A lattice O atom given an initial recoil energy in SiO2 (silicon dioxide) (α-quartz phase, primary knock-on atom with 2 bonds to Si, 180 atoms, T = 0 K, initial velocity along [-0.37 -0.63 1 -0.83] at 23° to one of its bond vectors, aimed 0.6 Å off the Si atom 1.5 Å ahead) was studied in r2SCAN molecular dynamics (remark: this method missed its lab check in oxides; the damage lies in a narrow window, as a stronger kick left none; from the kinematics of one head-on collision with a free atom), where its minimum xenon ion kinetic energy to reach the recoil threshold for any stable defect equals 88.3 eV and its minimum electron kinetic energy to reach the recoil threshold for any residual lattice damage equals 207 keV.